DFT results

LaNi₂As₂ (space group No. 69) was studied in HSE06 hybrid DFT, where its theoretical electronic band gap equals 0.00 eV.